Computed values

We ran DFT-r2SCAN on sulfur substituting for selenium in orthorhombic As₃Sc₄Se (Cmmm) (substitution level 1/4) and found that its a is 7.718 Å, its lattice parameter b is 10.91 Å, its lattice constant c is 3.858 Å, its ⟨dNN⟩ (dopant site, 6-fold coordination) is 2.715 Å and its relative change in volume per atom is -0.760 %.
We ran DFT-r2SCAN on gallium substituting for zinc in hexagonal ordered Hg₀.₅Zn₀.₅Te (P6₃mc) (substitution level 1/8) and found that its substitution energy is 1.00 eV.
When a tetragonal AuBaMg₂Zn(100) slab (I4mm) (t_film = 4.5 Å) is calculated with optB88-vdW, the D(E) averaged from about 0.2 eV below to about 0.2 eV above EF is 0.669 states/eV per atom.
When a neutral vacant carbon site (next to 6 Hf) in trigonal CHfSZr (P3̄m1) (periodic cell with 32 atoms) is calculated with DFT-PBEsol, the D(E) averaged from about 0.4 eV below to about 0.4 eV above EF is 0.313 states/eV per atom.